Calculated properties

Q: What does r2SCAN on HSE06 geometries give for an O-site vacancy in rutile titanium dioxide (space group P4_2/mnm, No. 136) (charge 0, spin 1, about C1 symmetry, nucleus: O with 3 Ti at 1.87 to 2.00 Å, 9.32 Å from the atom with the most spin) (remark: in a test radical the isotropic part was over 25% off the all-electron value)?
A: The isotropic ¹⁷O hyperfine constant A_iso is 2.44 MHz and the axial component of the ¹⁷O hyperfine tensor, (A∥ − A_iso)/2 is -1.27 MHz.

Task: estimate the HSE06 result for substitutional Pt in carbon (space group Fd-3m, No. 227) (total magnetic moment 0 μB for q = +2 and 1 μB for q = +1) (remark: such barriers missed their lab check, and real ones can be far lower).
Answer: height of the crossing point above the initial-state minimum in the configuration coordinate diagram, hole capture at q = +1 0.97 eV and ΔE_b for h⁺ capture (Marcus), initial charge state +1 0.75 eV

Task: estimate the r2SCAN result for an O atom (bonded to 3 In and 1 Zn; 3.61 Å from the defect) at an O vacancy (charge +2; the missing O was bonded to 2 In and 2 Zn; nearest metals In at 2.3 Å, In at 2.5 Å, Zn at 2.5 Å, Zn at 2.7 Å and Zn at 2.8 Å) in amorphous In-Ga-Zn oxide (In:Ga:Zn = 5:1:3) (remark: such values missed their lab check; a learned potential made the glass; includes a lasting rearrangement of the glass).
Answer: ¹⁷O quadrupole coupling constant (C_Q) 2.72 MHz and quadrupolar asymmetry parameter η_Q 0.64

Task: estimate the ωB97X-D3(BJ) result for the gas-phase oxidative addition Rh(EtCp)(CO) + HF → RhH(EtCp)F(CO).
Answer: Rh Hirshfeld charge (product) 0.37 e

Task: estimate the TASK on r2SCAN geometries result for GaAlAs2 (P-4m2) with Be on 12.5% of the Ga sites (1.4×10²¹ cm⁻³) (ordered alloy, periodic array of neutral dopants, at the undoped r2SCAN lattice, no spin-orbit coupling) (remark: the same calculation in HSE06 missed its lab check).
Answer: c-axis optical mass m*_opt (undoped host, rigid bands, same hole concentration) 0.503 mₑ and optical mass m*_opt normal to c (undoped host, rigid bands, same hole concentration) 0.503 mₑ

Task: estimate the optB88-vdW on rev-vdW-DF2 geometries result for an ordered monolayer of the silanetriol C10H7F17O3Si (O-H* + R-Si(OH)3 → O-Si(OH)2R* + H2O, R = 1H,1H,2H,2H-perfluorodecyl) on α-quartz SiO2(10-10) with 7.6 vicinal silanols per nm² (molecules packed at 2.55 per nm², 2 to a cell) (remark: not checked against measurements; the silanes aren't cross-linked).
Answer: grafting energy per molecule from the vapour onto the ungrafted surface (favourable when negative) -1.60 eV

Q: What does CCSD(T)//ωB97X-D3(BJ) give for the vapor-phase conversion of HfF4 and SiH2I2 into HfF3I and SiH2FI by exchange of ligands (remark: not checked against measurements)?
A: The 298 K reaction enthalpy is -18.6 kJ mol⁻¹.

Q: What does r2SCAN+rVV10 give for the reaction Ta-N + NH3 → Ta-NH2 + H-N of one molecule with one Ta-N bond in Ta3N5 (amorphous) (single site chosen for a low-energy TS and product: bond length 2.2 Å, Ta under attack bound to 6 N, departing N bound to 3 Ta with angles of 94° and 172° to that bond) (remark: a learned potential made the glass; other bonds change too; the attacked bond doesn't fully break)?
A: The zero-point correction to E_TS, with the free gas and the empty glass as reference is 0.02 eV and the zero-point contribution to the energy of reaction (referenced to the isolated molecule and pristine glass) is 0.14 eV.

Q: What does PBEsol (partly with r2SCAN force constants) + T-matrix and Boltzmann transport give for La at the Al position in B3 aluminum phosphide (charge state 0, 1×10²⁰ defects per cm³) (remark: the same calculation in r2SCAN missed its lab check; from a small supercell, whose images affect the defect strongly)?
A: The relative reduction in κ_ph (300 K) is 62 % and the Δ(1/κ) at 300 K is 20 m K/kW.

Q: What does ωB97X-D3(BJ) give for HF oxidative addition at Rh(Me-amd)(CO)2 forming RhH(Me-amd)F(CO)2 in the gas phase (Me-amd: N,N'-dimethylacetamidinate) (remark: a species has a lower, rearranged form)?
A: The fluorine–hydrogen distance across the broken bond in the product is 2.51 angstrom, the Mayer bond order (MBO) of the cleaved F–H bond in the product is 0.00, the r_Rh–F (new bond, product geometry) is 1.97 angstrom, the Rh–F Mayer bond order in the product (new bond) is 0.68, the r_Rh–H (new bond, product geometry) is 1.55 angstrom and the Rh–H Mayer bond order in the product (new bond) is 0.87.

Task: estimate the LDA result for perovskite (CaTiO3)_8 containing 4 Ca-site Na and 4 Ti-site Nb (SG P1, 1 SQS cell, unstressed, pc axes a ≤ b ≤ c) (remark: the same calculation in PBEsol on the r2SCAN+rVV10 structure missed its lab check).
Answer: optical dielectric constant along the a axis 6.08, ε_∞ along b 6.03 and ε_∞ along c 5.92

Q: What does optB88-vdW on rev-vdW-DF2 geometries give for an ordered monolayer of the phosphonic acid C8H19O3P (R-PO(OH)2 → RPO3H* + H*, R = octyl, H* on a surface anion) on bare tetragonal SrTiO3(001), TiO2-ended (remark: this kind of calculation missed its lab check; at one density or more, a proton has passed between the heads, so the equation gives their average form)?
A: The surface coverage that minimizes the energy per molecule (out of 2.2, 3.3 and 4.95) is 3.30 molecules/nm².

Q: What does HSE06 give for Ni at the Mg position in magnesium oxide (total magnetic moment 2 μB for q = 0 and 1 μB for q = -1)?
A: The mass-weighted lattice relaxation ΔQ between the 0 and -1 charge states is 1.40 amu^½ Å and the maximum displacement of any atom between the q = 0 and q = -1 geometries is 0.16 angstrom.

Q: What does r2SCAN+rVV10 on rev-vdW-DF2 geometries give for an ordered monolayer of the thiol C12H10S (R-SH → RS* + ½ H2, R = biphenyl-4-yl) on clean Rh(111) (molecules packed at 4.02 per nm², 2 to a cell) (remark: this kind of calculation missed its lab check; such changes were mostly too negative)?
A: The ΔΦ is -1.76 eV.

Q: What does r2SCAN give for zirconium nitride (space group Fm-3m, No. 225) (under equibiaxial tensile strain in the (100) plane, relaxed along the normal)?
A: The ρv² of the softest acoustic branch as q → 0 (ε_biaxial = 8%) is 68.6 GPa.

Task: estimate the r2SCAN+rVV10 result for a SnS-type SnSiSSe monolayer with Si and Se on top and Sn and S on the bottom (fixed-lattice uniform reversal, at the transition state) (remark: not checked against measurements).
Answer: Sn–Se bond length at 5-coordinated Sn 2.65 angstrom, shortest Sn–S interatomic distance for Sn with 5 neighbours 2.67 angstrom, longest Sn-S distance for 5-coordinate Sn 3.36 angstrom, Si–S bond length at 5-coordinated Si 2.24 angstrom, shortest Si–Se interatomic distance for Si with 5 neighbours 2.68 angstrom and longest Si-Se distance for 5-coordinate Si 3.33 angstrom